Simulation summary

BrCl3In4 [Cm, No. 8]; revTPSS (remark: doubtful: it includes the strain energy of another functional's geometry); energy relative to the composition-weighted average of InBr and InCl in their Cmcm forms 5.135 meV/atom